{"compound": "a-SiO₂ slab with 4.1 surface OH per nm²", "system": "reaction O-H* + HfCp(NMe2)3 → O-Hf(C5H5)(NMe2)2* + HNMe2 (HfCp(NMe2)3 = (cyclopentadienyl)tris(dimethylamido)hafnium), A = 1.45 nm² per cell", "method": "r2SCAN+rVV10", "remark": "one patch of a glass that a learned potential made; the slab has a lower form", "dTS(H–N) of the bond formed in the reaction [Å]": 1.02, "dTS(Hf–O) of the bond formed in the reaction [Å]": 2.92, "O–H separation at the saddle point for the bond that breaks [Å]": 1.85, "Hf–N separation at the saddle point for the bond that breaks [Å]": 2.31, "minimum possible magnitude of the transition state's imaginary frequency [cm⁻¹]": 40, "zero-point correction to the TS energy referenced to the separated reactants [eV]": 0.20}
{"compound": "bare TiN(100)", "system": "reaction HfCp(OMe)3 → C8H13HfO3* + H* (by C-H scission, with the H going to the surface's N; HfCp(OMe)3 = (cyclopentadienyl)trimethoxohafnium), 1.16 nm² cell", "method": "r2SCAN+rVV10", "remark": "crowded by its periodic images", "dTS(H–N) of the bond formed in the reaction [Å]": 1.21, "C–H separation at the saddle point for the bond that breaks [Å]": 1.59, "minimum possible magnitude of the transition state's imaginary frequency [cm⁻¹]": 979}
{"compound": "β-Si3N4(0001) with 6.0 NH2 and 6.0 NH per nm²", "system": "reaction N-SiH(NMe2)2* + H → N-SiH(NMe2)* + HNMe2 (ligand's removal by a hydrogen atom; following N-H* + SiH(NMe2)3 → N-SiH(NMe2)2* + HNMe2; the grafted Si is bonded to one NH of the surface), 1.50 nm² cell", "method": "r2SCAN+rVV10", "remark": "the saddle covers only part of the step", "transition-state interatomic distance of the H–N bond made in the reaction [Å]": 1.33, "R(Si-N) in the transition-state geometry, bond broken [Å]": 1.81, "lower bound on the imaginary mode frequency at the first-order saddle point [cm⁻¹]": 1002}
{"compound": "aminated monoclinic HfO2(001), with 3.8 bridging NH2 and 3.8 bridging OH per nm²", "system": "reaction N-H* + Hf(NMe2)4 → N-Hf(NMe2)3* + HNMe2 (first ligand exchange), A = 1.06 nm² per surface cell", "method": "r2SCAN+rVV10", "transition-state interatomic distance of the H–N bond made in the reaction [Å]": 1.35, "transition-state interatomic distance of the Hf–N bond made in the reaction [Å]": 2.39, "R(N-H) in the transition-state geometry, bond broken [Å]": 1.25, "R(Hf-N) in the transition-state geometry, bond broken [Å]": 2.21, "lower bound on the imaginary mode frequency at the first-order saddle point [cm⁻¹]": 982}